DFT results

Q: What does r2SCAN+rVV10 give for Ba3In4Bi4 (Immm)?
A: The lightness in the CIE L*a*b* color space is 77, the CIE a* is 2, the colour coordinate b* is -5 and the C* (CIELAB color) is 5.

Q: What does r²SCAN give for LaNiRhZn (R3m, no. 160)?
A: The lightness in the CIE L*a*b* color space is 79, the CIE a* is -1, the colour coordinate b* is 1 and the C* (CIELAB color) is 2.